Calculated properties

[GGA-PBEsol] bare Ir(111), band of the in-plane vibration of H bonded to three Ir (the lower in wavenumber of 2 such; one mode per cell) at the reacting site before the step F* + H* → HF (earlier: HF dissociates at a bond to H), 1.0 nm² cell (remark: not checked against measurements): IR intensity per cell with the field normal to the surface = 0.0 km/mol
[r2SCAN ΔSCF] zinc-blende InP (F-43m), Ag on In's site, charge -2, atom: In with 4 P at 2.52 to 2.58 Å, 4.1 Å from the defect (remark: such values missed their lab check, which had only other elements; one k-point can split like atoms by about 0.3 eV): ΔEB(In 3d) relative to the perfect crystal = -0.59 eV, In 3d BE shift due to initial-state effects, relative to the perfect lattice = -0.58 eV, core-hole screening component of the indium 3d XPS chemical shift vs. the defect-free crystal = -0.01 eV
[transition-state theory on RPBE//r2SCAN+rVV10] clean Ni(111), etch step CHF3(g) → CHF2 (on 1 Ni) + F (on 3 Ni) (CHF3 breaking its C-F bond), cell area 0.83 nm² (remark: not checked against measurements): base-10 logarithm of the forward rate per unoccupied site in s⁻¹, from the gas at 1 Torr, 25 °C = -29.7, base-10 logarithm of the forward rate per unoccupied site in s⁻¹, from the gas at 1 Torr, 250 °C = -15.4, base-10 logarithm of the forward rate per unoccupied site in s⁻¹, from the gas at 1 Torr, 600 °C = -7.6
[HSE] alpha-aluminum(III) oxide, B_{O} defect, chemical potentials referenced to the elemental phases (remark: not checked against measurements): thermodynamically stable charge state at EF = E_VBM + Eg/2 = 3 e, defect formation energy of the +3 charge state for EF at the valence band edge = -1.63 eV
[DD-r2SCAN] hexagonal lanthanum sesquioxide (P3̄m1, #164), Hf_{La}-Va_{La}, minimum-energy configuration at every charge state (remark: not checked against measurements): Ω_rel for q = -2 with EF at the valence-band maximum = 4.3 Å^3, defect relaxation volume in charge state -2 at EF = E_CBM = 3.3 Å^3, biaxial strain coefficient of the formation energy ((001) plane, tensile strain positive) in charge state -2, Fermi energy at the valence-band maximum = 3 meV/%, lowest slope of formation energy vs. tensile strain among defect orientations, uniaxial stress along [100], charge -2, Fermi level at the valence band maximum = -11 meV/%, max. dE_f/dε over orientations (uniaxial stress ∥ [100], tensile ε > 0, q = -2, EF = E_VBM) = 23 meV/%
[r²SCAN] P at the Σ9 (114)[1-10] symmetric tilt grain boundary in fcc Rh, 0.82 solute atoms per nm² (remark: this method missed its lab check): segregation energy at the most stable site, relative to the most stable site in bulk Rh (negative = bound) = -0.96 eV
[detailed balance with unit sticking on r2SCAN+rVV10//rev-vdW-DF2] O₂ adsorbed on θ-CuAl₂(101) (Al/Cu-terminated) (remark: the same calculation in rev-vdW-DF2 missed its lab check on binding energies; some starts fell apart, so it may be short-lived): log10(k_des/s⁻¹) at 200 °C = -14.9, log10(k_des/s⁻¹) at 300 °C = -9.5, log10(k_des/s⁻¹) at 400 °C = -5.6
[DD-RSH-CAM] Zn4SeS3 (P-43m), Bi on S's site, an ordered alloy (remark: spin-orbit coupling matters here, and is left out; this method missed its lab check): E(2+/+) - E_VBM = 0.79 eV, E_CBM - E(2+/+) = 2.92 eV, E(+/0) - E_VBM = 1.52 eV, E_CBM - E(+/0) = 2.19 eV, E(0/-) - E_VBM = 2.04 eV, E_CBM - E(0/-) = 1.66 eV
[GGA-PBEsol] W self-diffusion along the coincidence interface of W(110) with Al-terminated α-Al2O3(0001), commensurate 11:4 interface supercell, rotated 7.1°, Al₂O₃ strained 3%/-3.4% (remark: the same calculation in r2SCAN missed its lab check; an idealized interface; the cell's two interfaces act on each other across the thin layer): vacancy migration barrier along [1̄11] (W vacancy) = 2.67 eV, vacancy migration barrier along [11̄2] (W vacancy) = 2.67 eV
[HSE06 on r2SCAN geometries] amorphous indium-gallium oxide (3:1 In:Ga), H atom (of a hydroxyl; nearest O at 0.979 and 2.14 Å; its O has In at 2.19 Å (which has 6 O), In at 2.24 Å (6 O), In at 2.48 Å (6 O)) at interstitial H (charge +1; as a hydroxyl; nearest metals In at 2.5 Å, In at 2.7 Å, In at 2.9 Å, In at 3.0 Å and In at 3.1 Å) (remark: such values missed their lab check, which had only other elements; a learned potential made the glass): ²H quadrupole coupling constant C_Q = 0.259 MHz, η (EFG) = 0.04
[HSE] germanium (Ge), Bi_{Ge}-C_{Ge}, total spin moment of 0 μB in the +1 charge state and 1 μB in the 0 charge state (remark: such energies were too low in their lab check): optical ionization energy (vertical) for electron detrapping from charge 0 = 0.66 eV, vertical transition energy for radiative hole capture, initial charge state 0 = 0.13 eV
[r²SCAN] Cl substituting for Cu at the coincidence interface of Al-terminated θ-CuAl2(001) with N-terminated WC-type TaN(0001), substituting for Cu 3.3 Å from the interface plane, one solute atom per 1.08 nm², matched at 3:15 surface cells, rotated by 15°, TaN strained by 0.1% and -3.7% (remark: not checked against measurements; an idealized interface, with no sites tried inside the TaN): segregation energy from its most stable form, off the lattice sites beside an empty Cu site, in bulk CuAl2 (negative if bound) = -0.80 eV
[transition-state theory on r2SCAN+rVV10 with PBEsol's prefactor] lone Co adatom on 1.5% biaxially compressed Ti(0001) (remark: not checked against measurements; functionals disagree on its spin; only a scale, as the barrier is under 3 kT): rate constant k_hop(100 °C) per path, easiest direction = 2.3e+11 s⁻¹, rate constant k_hop(250 °C) per path, easiest direction = 4.7e+11 s⁻¹, rate constant k_hop(400 °C) per path, easiest direction = 7e+11 s⁻¹
[rev-vdW-DF2] CH2CNH adsorbed on Ni/Si-terminated NiSi(010) (axes b < a < c) (remark: this method missed its lab check on binding energies): harmonic free energy of adsorption at 10 Pa and 200 °C = -1.41 eV, harmonic free energy of adsorption at 10 Pa and 300 °C = -1.12 eV, harmonic free energy of adsorption at 10 Pa and 400 °C = -0.84 eV
[PBEsol on rescaled r2SCAN geometries] PtAl2 (Fm-3m), free-standing 3.15 nm thick (100) film, 21 atomic layers, both faces Al-terminated (remark: not checked against measurements): energy per atom relative to the bulk crystal at 0 K (excess atoms referenced to Al metal) = 0.097 eV per atom, nominal-area surface energy γ (0 K, excess atoms at the chemical potential of bulk Al metal) = 1.43 J/m^2
[r2SCAN+rVV10] bulk SnF4 (I4/mmm), etch reaction SnF4(s) + 3 H2(g) → SnH3F(g) + 3 HF(g): net reaction energy per atom removed = 3.23 eV
[r²SCAN] H interstitial near the Si₃N₄–Si(111) interface, depth of 1.3 Å in amorphous Si₃N₄ from interface 2, 1 N neighbor(s) in charge state +1, 1 N neighbor(s) in charge state -1 (remark: one site in one model; shallow levels aren't counted; its rebonding leaves an atom further out short of a bond; the H stays a proton, with its electrons on the stack's own atoms): energetically favored charge state with EF at the VBM of silicon = 1 e, q at EF = E_CBM of Si = -1 e
[PBE0-D4//rev-vdW-DF2] gaseous InC6H16NO in the saturated vapor over solid In2(C2H6NO)2(Et)4 (C2H6NO has SMILES NCC[O-]), hypothetical molecular crystal, P21/c, primitive cell containing 2 f.u., structure prototype: the Al analog (remark: the same calculation in rev-vdW-DF2 missed its lab check on differences between like compounds; melting and decomposition are ignored; this method overstates metal-organics' vapor pressures, on average over tenfold): mole fraction at the temperature giving a vapor pressure of 1 Torr = 0.00028
[DD-r2SCAN] ordered Hf₀.₅Zr₀.₅O₂ (Pc, #7), Y_{Zr}-Va_{O}, O site, 1 Hf + 2 Zr neighbours at a mean 2.11 Å, net moment 1 μB at charge -2 and 0 μB at charge -3 (remark: one charge is never the lowest (negative U); the pair isn't bound at some charges; such values missed their lab check): Franck–Condon relaxation energy in charge state -2 after a vertical transition from charge state -3 = 0.95 eV, Huang–Rhys factor for lattice relaxation after the charge-state change -3 → -2, evaluated in charge state -2 = 38, effective mode energy in charge state -2, one-dimensional -2/-3 configuration coordinate = 19 meV, Franck–Condon relaxation energy in charge state -3 after a vertical transition from charge state -2 = 0.80 eV, Huang–Rhys factor for lattice relaxation after the charge-state change -2 → -3, evaluated in charge state -3 = 29, effective mode energy in charge state -3, one-dimensional -2/-3 configuration coordinate = 20 meV
[HISS] cubic zinc monosulfide, Cu_{Zn} defect, total spin moment of 1 μB in the 0 charge state and 0 μB in the -1 charge state (remark: such barriers missed their lab check, and real ones can be far lower): ΔEb for h⁺ capture (Marcus), initial charge state -1 = 0.78 eV
[GGA-PBEsol] α-cristobalite SiO2(101) with 4.9 single silanols per nm², band of the symmetric C-H stretch of CH3 bonded to N (6 modes per cell) at the reacting site after the step Ge-O-H* + Hf(NMe2)4 → Ge-O-Hf(NMe2)3* + HNMe2 (earlier: GeCl4 binds at O-H and loses Cl as HCl, then H2O replaces the grafted group's Cl with OH, releasing HCl (three times)), 1.6 nm² cell (remark: not checked against measurements; the product may have lower forms; rough, from few k-points): IR intensity per cell summed over both in-plane directions = 510 km/mol
[r²SCAN] diamond (carbon), Ag_{C} defect, total spin moment of 3 μB in the 0 charge state and 2 μB in the -1 charge state (remark: the spin is unsure; such values missed their lab check): Franck–Condon relaxation energy in charge state 0 after a vertical transition from charge state -1 = 0.14 eV, Huang–Rhys factor for lattice relaxation after the charge-state change -1 → 0, evaluated in charge state 0 = 3.7, effective mode energy in charge state 0, one-dimensional 0/-1 configuration coordinate = 37 meV, Franck–Condon relaxation energy in charge state -1 after a vertical transition from charge state 0 = 0.09 eV, Huang–Rhys factor for lattice relaxation after the charge-state change 0 → -1, evaluated in charge state -1 = 2.6, effective mode energy in charge state -1, one-dimensional 0/-1 configuration coordinate = 35 meV
[DD-r2SCAN] aluminium nitride (AlN), Ta_{Al} defect, total spin moment of 2 μB in the 0 charge state and 3 μB in the -1 charge state (remark: the carrier changes its orbital on the way; from an extrapolated curve; such barriers missed their lab check, and real ones can be far lower): classical barrier for electron capture at charge state 0 (configuration-coordinate diagram) = 0.00 eV
[HISS + one-dimensional multiphonon theory with HSE06 coupling] monoclinic zirconium(IV) oxide (P2₁/c, #14), Sb_{Zr} defect, total spin moment of 1 μB in the 0 charge state and 0 μB in the -1 charge state (remark: one charge is never the lowest (negative U); such values missed their lab check badly, and real capture can be far faster): direct non-radiative multiphonon capture cross-section for electrons at room temperature, defect initially in charge state 0 = 8.7e-19 cm²
[optB88-vdW on rev-vdW-DF2 geometries] adsorbate-free rutile-type SnO₂(110), ordered monolayer of the thiol C11H24OS (R-SH → RS* + H*, R = 11-hydroxyundecyl, H* on a surface anion) (remark: this kind of calculation missed its lab check; sensitive to the slab's thickness): optimal packing density among 2.33, 3.11 and 4.66 (lowest energy per molecule) = 2.33 molecules/nm²
[r2SCAN+rVV10] a free-standing (100) film of 6 cation layers cut from polar orthorhombic (Pca21) ZrO2, polar axis c, 1×2 cell, bare, doped with 2 Gd for Zr and 1 O vacancy per 51 Å² cell, dopants in the middle layers (remark: not checked against measurements; the doped film is only metastable): mean Δ bond vector, doped vs undoped, cation layer 1 from the surface, symmetrized over both faces = 0.18 angstrom, mean Δ bond vector, doped vs undoped, cation layer 2 from the surface, symmetrized over both faces = 0.23 angstrom, mean Δ bond vector, doped vs undoped, cation layer 3 from the surface, symmetrized over both faces = 0.25 angstrom
[a mean-field microkinetic model on RPBE//rev-vdW-DF2 (worse than guessing on published processes)] thermal ALD of copper on Cu(111) from Cu(acac)(P(CH₃)₃) then N₂H₄, doses: 10 Pa for 2 s then 100 Pa for 10 s, with 5 s purges, acac: acetylacetonate (remark: this model missed its lab check; the model has no sink for the precursor's carbon, so any that stays limits growth; no growth of Cu; that may be false, as this functional puts deposition too far uphill): net Cu deposition per ALD cycle at 100 °C = 0.00 atoms/nm², net Cu deposition per ALD cycle at 200 °C = 0.00 atoms/nm², net Cu deposition per ALD cycle at 300 °C = 0.00 atoms/nm², net Cu deposition per ALD cycle at 400 °C = 0.00 atoms/nm²
[LAK on r2SCAN geometries] amorphous indium gallium zinc oxide with an atomic ratio of In:Ga:Zn = 1:1:4, Zn atom (bonded to 4 O; 3.46 Å from the defect) at an O vacancy holding one H (charge +1; as H on metal; the missing O was bonded to 1 In and 2 Zn; nearest metals Zn at 1.7 Å, Zn at 1.7 Å, Zn at 2.8 Å, In at 3.0 Å and In at 3.3 Å) (remark: such values missed their lab check; a learned potential made the glass; includes a lasting rearrangement of the glass; the sign means little, as η is near 1): nuclear quadrupole coupling constant C_Q of ⁶⁷Zn = -12.1 MHz
[HSE06 on r2SCAN geometries] amorphous indium-gallium oxide (2:1 In:Ga), O atom (bonded to 3 In and 1 Ga at 1.82 to 2.56 Å), defect-free, melt-quenched sample 5 (remark: such values missed their lab check; a learned potential made the glass): ¹⁷O quadrupolar coupling constant C_Q = 3.81 MHz
[RPBE//rev-vdW-DF2] reaction WCl₅(g) + 5/2 CH₃OH(g) → W(s) + 5/2 HCHO(g) + 5 HCl(g) (remark: this method missed its lab check, putting depositions too far uphill): ΔEel for the reaction = 3.24 eV, Gibbs free energy of reaction at 200 °C and 1 bar partial pressure of each gas = 0.09 eV, Gibbs free energy of reaction at 300 °C and 1 bar partial pressure of each gas = -0.42 eV, Gibbs free energy of reaction at 400 °C and 1 bar partial pressure of each gas = -0.94 eV
[r2SCAN+rVV10] Ba-doped rock-salt CaO (4 Ba replacing Ca in 16 formula units), one special quasirandom structure, stress-free (remark: not checked against measurements): E − E(0.75 rock-salt CaO + 0.25 rock-salt BaO) = 192.8 meV per formula unit
[HSE06+D3(BJ)] O vacancy near the interface between amorphous HfO₂ and monolayer WS₂, HfO₂ on top, 4-coordinated site (all Hf) in amorphous HfO₂, 3.0 Å away from interface 2 (remark: one site in one model; one charge is only metastable; a nearby site is lower; a lower state of another sort isn't counted; a lower structure may be missing; this method missed its lab check): trap level Et(+2/+1) measured from EV of the WS₂ monolayer = 2.24 eV, trap depth ε(+2/+1) below the monolayer WS₂ CBM = -0.17 eV, Fermi level above the amorphous HfO₂ VBM at which charge states +2 and +1 have equal formation energy = 3.56 eV, CTL (+2/+1) depth below the a-HfO₂ CBM = 1.99 eV